Task: estimate the GGA-PBEsol result for Mn4Fe (I4/m).
Answer: atomic volume 10.6 Å³ per atom

Task: estimate the r²SCAN result for Zr4PdPt3Ge4 (P-43m).
Answer: effective mass of electrons 0.92 m0

Q: What does r2SCAN+SOC give for RuZr2Si2 (Immm) ([001] axis strained uniaxially by -0.5%)?
A: The atomic volume is 16.7 Å³ per atom.

Q: What does PET-MAD-S 1.6 (machine-learned potential) give for ZnCuScMg (F-43m)?
A: The K0 is 75 GPa.

Task: estimate the GGA-PBEsol result for AgPt2Pd2Eu (Imm2).
Answer: atomic volume 17.6 Å³ per atom

Q: What does GGA-PBEsol give for Cu2MnZrSe4 (Fmm2)?
A: The cell parameter a is 8.019 Å, the length of lattice vector b is 8.034 Å, the c-axis lattice parameter is 11.26 Å, the mass density is 5.396 g/cm^3 and the mean nearest-neighbour distance is 2.424 Å.

Task: estimate the r²SCAN result for Ca4Si2Se7S (Pm).
Answer: effective mass of electrons 0.55 m0

Q: What does PBEsol+DMFT give for RhMgSb (F-43m)?
A: The theoretical bandgap is 0.00 eV.

Q: What does HSE06 give for Zn2CuAg (P63/mmc)?
A: The theoretical bandgap is 0.00 eV.

Q: What does rVV10 give for TeAsCl (P63mc)?
A: The lowest q = 0 optical phonon frequency ν_opt (minus sign if imaginary) is 27.08 cm⁻¹.

Q: What does r²SCAN give for CdMgSSe (Pmm2) (at p = 1.5 GPa)?
A: The cell parameter a is 4.141 Å, the length of lattice vector b is 4.161 Å, the c-axis lattice parameter is 5.808 Å, the mass density is 4.111 g/cm^3, the mean nearest-neighbour distance is 2.490 Å and the shortest Mg–neighbor distance in the first coordination shell is 2.441 Å.

Task: estimate the r²SCAN result for PbHg2ZnTe2S2 (Pmm2) (remark: doubtful: the cell and its end members may not have kept one structure).
Answer: PbHg2ZnTe4–PbHg2ZnS4 mixing energy (Pmm2 endmembers as reference) 66.56 meV atom⁻¹

Task: estimate the LDA result for SnHfSc2C (P4/mmm).
Answer: formation energy per atom -0.78 eV per atom

Task: estimate the r2SCAN+D3(BJ) result for bcc TeF6 (Im-3m) (remark: doubtful: two programs disagree under rev-vdW-DF2).
Answer: atomic volume 17.3 Å³ per atom

Q: What does r2SCAN+D4 give for MgBa2P2 (Cmc21)?
A: The orientationally averaged electronic relative permittivity εr,∞ is 7.535 and the mean long-wavelength refractive index is 2.745.

Task: estimate the SevenNet-l3i5 (machine-learned potential) result for ZnLuMg (P-62m).
Answer: lowest q = 0 optical phonon frequency ν_opt (minus sign if imaginary) 64.36 cm⁻¹

Task: estimate the GGA-PBEsol result for TiSiO4 (I-4m2) (remark: doubtful).
Answer: effective mass of electrons 1.06 m0

Q: What does PET-MAD-S 1.6 (machine-learned potential) give for Ga2In3AsSb4 (R3m)?
A: The atomic volume is 31.2 Å³ per atom.

Task: estimate the PET-MAD-S 1.6 (machine-learned potential) result for Ga5P2AsSb2 (R3m).
Answer: atomic volume 24.1 Å³ per atom

Q: What does GGA-PBEsol give for Tl2LiRbBrCl3 (Pm)?
A: The effective mass of electrons is 0.81 m0.

Task: estimate the r²SCAN result for AlGa3NP3 (Pmm2).
Answer: theoretical minimum vertical band gap 1.121 eV

Q: What does optPBE-vdW give for Ga3InP3Sb (P3m1)?
A: The lowest q = 0 optical phonon frequency ν_opt (minus sign if imaginary) is 39.22 cm⁻¹.

Task: estimate the MACE-MPA-0 (machine-learned potential) result for BaAuNaTeSe (P2).
Answer: atomic volume 34.0 Å³ per atom

Q: What does HSE06 give for PtLuP (P-6m2)?
A: The formation energy per atom is -1.48 eV per atom.